Computed values

Calculations on tetragonal Ti$_2$TaGe(110) [P4/mmm] (4.7-Å-thick slab) with HSE06 (remark: doubtful: it includes the strain energy of another functional's geometry) yield a surface energy of 2.0 J/m2.
Calculations on cubic MnAu$_2$Ga(110) [Fm$\bar{3}$m] (6.7-Å-thick slab) with optPBE-vdW (remark: doubtful: it includes the strain energy of another functional's geometry) yield a surface energy of 0.8 J/m2.
With r2SCAN, we obtain for monoclinic Rb$_2$MnCu$_2$Te$_4$(110) [C2/m] (7.6-Å-thick slab) a surface energy of 0.3 J/m2.
Calculations on tetragonal Cd$_2$SnGeAs$_4$(100) [I$\bar{4}$2m] (8.8-Å-thick slab) with PBEsol yield a surface energy of 0.7 J/m2.